DFT results

When a surface Al atom (bonded to 3 O, and to C of the adsorbate; 0.4 Å above the adsorbate-free surface's top heavy atom) beside intact adsorbed GaEt3 on clean α-Al2O3(0001) surface (coverage 0.73 per nm²) is calculated with r2SCAN on r2SCAN+rVV10 geometries (remark: at best metastable, as a reacted form is lower), the Q_Bader of Al (ground state) is 2.45 e and the net Bader charge of the core-ionized aluminum atom, core-hole charge included is 2.84 e.